Ge2PdPt in No. 31
functional: GGA-PBE
formation energy: -0.47 eV per atom

L11 NiCu in R-3m, (11-20) surface, 7.4 Å film
functional: EAM (force field)
surface energy: 2.78 J/m²

Bi3SbTe6 in Pm, sheet, 2 layers
functional: PBE+D3(BJ)
mean distance to the nearest neighbour: 3.060 Å
height between the outermost atoms: 17.68 Å
mean spacing of the layers: 10.15 Å

ordered Sn0.25Si0.25Ge0.5 in No. 160
functional: GGA-PBE
density of states within about 0.4 eV of the Fermi level: 0.087 states/eV per atom
energy of mixing from SnSi3 and SnGe3 in the R3m structure: 9.530 meV/atom

Ti5Nb2C3N4 in R3m
functional: GGA-PBE
lattice constant a: 3.060 Å
lattice constant c: 52.79 Å

As2S2Sc2Zr in No. 47
functional: GGA-PBEsol
density of states within about 0.4 eV of the Fermi level: 0.356 states/eV per atom

silver subfluoride (Ag2F) in No. 164, Ag-site Na (NaAg), 12.5% Na-doped
functional: r²SCAN
lattice constant a: 3.020 Å
lattice constant c: 5.701 Å
mean distance from the doped site to its 3 nearest neighbours: 2.144 Å
change in volume per atom: 1.253 %

CuGaSSe in No. 156, (11-20) facet, t_film = 7.7 Å
functional: r²SCAN+rVV10
ionization potential: 5.29 eV